[r2SCAN+rVV10] Tl₃S₂ (space group P2₁/m), (110) face: surface energy = 0.3 J m⁻²
[r2SCAN meta-GGA] SrCo₂GeN (space group Cmcm), (110) face: surface energy = 1.3 J m⁻²
[DFT (PBEsol)] Li3V2Sb4 (space group P63/mmc), (11-20) surface: surface energy = 0.9 J m⁻²
[r2SCAN meta-GGA] ScFeGe (space group P-62m), (30-31) surface: surface energy = 1.7 J m⁻²